{"compound": "ordered Ga0.75Al0.25BN2", "space_group": "#6", "system": "point defect C_N (site 2 of 8), C doping level: 6.25%", "method": "r²SCAN+D3(BJ)", "remark": "doubtful: the moment doesn't fit the electron count, so bands are partly filled on this k-mesh", "cell spin magnetic moment [μB]": 0.501, "largest on-site spin moment [μB]": 0.185}
{"compound": "TiTaWAl", "space_group": "P4mm", "method": "HSE06", "remark": "doubtful: it includes the strain energy of another functional's geometry", "E_form [eV/atom]": -0.3}
{"compound": "Sr3Ti2RhO9", "space_group": "#164", "system": "vanadium dopant on a titanium site, 1 in every 6 substituted", "method": "r²SCAN", "DOS within ~0.4 eV of EF [states/eV per atom]": 0.220, "spin polarization near the Fermi level [%]": -48.46, "cell spin magnetic moment [μB]": 2, "largest on-site spin moment [μB]": 0.370}
{"compound": "Ti3Rh", "space_group": "Cmcm", "system": "(001) surface, 8.8 Å film", "method": "r²SCAN", "mean NN distance [Å]": 2.592, "separation of the film's two opposite outermost atomic planes [Å]": 6.502, "closest atom–atom distance [Å]": 2.496}
{"compound": "BaAg2BSe4(1 0 0) surface", "space_group": "#121", "system": "17.0 Å thick film", "method": "r²SCAN", "E_vac − EF [eV]": 5.3}
{"compound": "Bi6O8S", "space_group": "#148", "system": "point defect Ge_Bi, Ge doping level: 8.33%", "method": "PBEsol", "mean dopant–neighbour distance over the 5 closest atoms [Å]": 2.206, "change in average atomic volume [%]": 0.691}
{"compound": "A15 Ti3Ir", "system": "point defect Mg_Ir, Mg doping level: 25%", "method": "HSE12s", "DOS within ~0.4 eV of EF [states/eV per atom]": 1.010}
{"compound": "PdIn", "space_group": "#221", "system": "point defect Fe_Pd, Fe doping level: 6.25%", "method": "PBEsol", "remark": "doubtful", "cell spin magnetic moment [μB]": 2.465}
{"compound": "Sr3Ti2AlO9", "space_group": "#164", "system": "point defect W_Ti, 1 in every 6 substituted", "method": "HSE06", "DOS within ~0.4 eV of EF [states/eV per atom]": 0.218}
{"compound": "Cd2PbGeP4", "space_group": "#82", "method": "MS-PBEl", "E_form [eV/atom]": 0.0}
{"compound": "Sc2FeCo3", "system": "(10-10) film, about 8 Å thick (on the ordered crystal's own axes), with Nb for the outermost Sc", "method": "HSE06", "magnetization M [μB/atom]": 1.0}
{"compound": "ordered In0.25Al0.75As0.5Sb0.5", "space_group": "#156", "method": "MACE-MPA-0 (machine-learned potential)", "elastic stiffness coefficient c44 [GPa]": 20.71, "Poisson's ratio νH in the Hill approximation": 0.313, "hardness (Vickers, empirical estimate) [GPa]": 3.402, "polycrystalline longitudinal sound velocity [km/s]": 4.343, "transverse wave speed cT in a polycrystalline solid [km/s]": 2.264, "θD^el [K]": 248.9}
{"compound": "IrRhCoCu", "space_group": "P3m1", "system": "Mn substituting for Co, 1 in 9", "method": "r²SCAN", "DOS within ~0.4 eV of EF [states/eV per atom]": 0.784, "spin polarization near the Fermi level [%]": -3.31, "cell spin magnetic moment [μB]": 28.83, "largest on-site spin moment [μB]": 3.197}
{"compound": "TiZrO", "space_group": "#156", "method": "PBEsol+U", "DOS within ~0.4 eV of EF [states/eV per atom]": 0.398}
{"compound": "ordered In0.75Al0.25As", "space_group": "#8", "system": "point defect Ti_Al (site 2 of 2), 1 in every 6 substituted", "method": "PBEsol", "substitutional energy [eV]": 0.6}
{"compound": "ordered Sn0.2Ge0.8S0.6Te0.4", "space_group": "#160", "method": "PET-OMAD-S (machine-learned potential)", "lowest Γ-point phonon frequency excluding acoustic modes (imaginary reported as negative) [1/cm]": 35.20}